crystal & symmetry & theory & net spin moment [Bohr magnetons per atom] \\
\hline
orthorhombic ytterbium palladium oxide YbPdO$_{3}$ & Cmcm & DFT-r2SCAN & 0.0 \\
orthorhombic potassium iron oxide K$_{3}$Fe$_{2}$O$_{4}$ & Fdd2 & r2SCAN+U & 0.1 \\